Calculated properties

B2 MgAg [Pm-3m], averaged over orientations, single crystal with fully diffuse surfaces by r2SCAN + a Boltzmann size-effect model (remark: not checked against measurements; its bulk resistivity comes from a calculation that missed its lab check) => line resistivity at 295 K (5 nm CD, aspect ratio 1) 21.9 μΩ·cm, line resistivity at 295 K (10 nm CD, aspect ratio 1) 12.8 μΩ·cm, line resistivity at 295 K (20 nm CD, aspect ratio 1) 8.19 μΩ·cm, line resistivity at 295 K (50 nm CD, aspect ratio 1) 5.38 μΩ·cm
L21 Cu2HfAl, (110)-oriented single crystal, current direction [1-10], completely diffuse boundary scattering at the surfaces by r2SCAN + a Boltzmann size-effect model (remark: not checked against measurements; its bulk resistivity comes from a calculation that missed its lab check) => line resistivity at 295 K (5 nm CD, aspect ratio 1) 39.0 μΩ·cm, line resistivity at 295 K (10 nm CD, aspect ratio 1) 25.1 μΩ·cm, line resistivity at 295 K (20 nm CD, aspect ratio 1) 18.5 μΩ·cm
ScGe2 [Cmcm, orthorhombic], (101)-oriented single crystal, current direction [10-1], completely diffuse boundary scattering at the surfaces by r2SCAN + a Boltzmann size-effect model (remark: not checked against measurements; its bulk resistivity comes from a calculation that missed its lab check) => line resistivity at 295 K (5 nm CD, aspect ratio 1) 32.0 μΩ·cm, line resistivity at 295 K (10 nm CD, aspect ratio 1) 24.2 μΩ·cm, line resistivity at 295 K (20 nm CD, aspect ratio 1) 20.2 μΩ·cm
Ti2InC MAX phase, orientation-averaged, single crystal, diffuse surface scattering (p = 0) by r2SCAN+SOC + a Boltzmann size-effect model (remark: not checked against measurements; its bulk resistivity comes from a calculation that missed its lab check) => line resistivity at 295 K (5 nm CD, aspect ratio 1) 102 μΩ·cm, line resistivity at 295 K (10 nm CD, aspect ratio 1) 60.9 μΩ·cm, line resistivity at 295 K (20 nm CD, aspect ratio 1) 40.1 μΩ·cm, line resistivity at 295 K (50 nm CD, aspect ratio 1) 27.8 μΩ·cm